{"formula": "Ga2NAs", "sg": "R3m", "xc": "PET-OMAD-S (machine-learned potential)", "remark": "without LO-TO splitting", "maximum zone-center phonon frequency (no LO-TO splitting) [1/cm]": 544}
{"formula": "AgLiIn₂Se₄", "sg": "I4̄", "case": "lattice parameters set to NaLiIn₂Se₄ values", "xc": "r2SCAN", "remark": "doubtful", "static ε_r": 9.8}